DFT results

Sc4SiSe3 [I4/mmm], under uniaxial strain of +2% in the [100] direction, other dimensions fixed
functional: GGA-PBEsol
calculated E_gap: 0.0 eV

IrRu3 [Cmmm]
functional: vdW-DF3-opt2
DOS within ~0.2 eV of EF: 0.944 states/eV per atom
avg. Fermi velocity vF: 6.481 10⁵ m/s